DFT results

Crystal	Symmetry	Theory	Remark	Calculated gap between filled and empty bands at the mesh's k-points, which can be wider than the band gap (0 if under 0.1 eV) [eV]
orthorhombic CuFeO₄P	Pnma, #62	r2SCAN meta-GGA	-	0.95
hexagonal BFeNi₃Pr	P6/mmm, #191	DFT (PBE)	4f levels left out	0.00
monoclinic O₈RbV₄	Cm, #8	r2SCAN meta-GGA	-	0.14
filled skutterudite As₁₂Fe₄La	-	DFT (PBE)	-	0.00
tetragonal F₆HgK₂Mn	I4/mmm, #139	r2SCAN meta-GGA	-	0.52
NaEuHf2F11	I4/m	PBE+U	-	3.19
monoclinic F₂NiO₂Tl	P2₁/m, #11	r2SCAN meta-GGA	-	0.00
monoclinic F₉Fe₂Mn	C2/m, #12	r2SCAN meta-GGA	-	0.42
cubic F₇FeLi₄	F-43m, #216	PBE+U	-	4.21
Cu2NiAs2O7	C2/c	PBE+U	-	0.11
rhombohedral AlCrO₆Zn₃	R3m, #160	r2SCAN meta-GGA	-	2.00
rhombohedral Ba₅MnNb₄O₁₅	R-3m, #166	r2SCAN meta-GGA	-	0.00
Eu2SmAl11	Immm	PBE+U	4f levels left out	0.00
monoclinic MnO₁₂Ru₂Sr₆	C2/m, #12	r2SCAN meta-GGA	-	0.00
orthorhombic C₄Fe₁₃Lu₄	Cmmm, #65	DFT (PBE)	-	0.00
tetragonal Ca₄CoCr₆O₁₆	I-4m2, #119	r2SCAN meta-GGA	-	0.30
Li5Co2Fe5O12	C2	PBE+U	-	1.36
monoclinic Co₂K₄NiO₆	C2/m, #12	r2SCAN meta-GGA	-	0.63
monoclinic potassium pentafluoromanganate(III)	C2/m, #12	r2SCAN meta-GGA	-	0.00
tetragonal Ni₂O₇Tc₂	I4₁/amd, #141	r2SCAN meta-GGA	-	0.00
monoclinic CoIrLa₂O₆	P2₁/c, #14	PBE+U	-	0.00
LiMnGaF6	P321	r2SCAN meta-GGA	-	3.22
monoclinic CoO₆Pb₃Rh	C2/c, #15	r2SCAN meta-GGA	-	0.00
tetragonal As₂Co₂Tm	P4/nmm, #129	DFT (PBE)	4f levels left out	0.00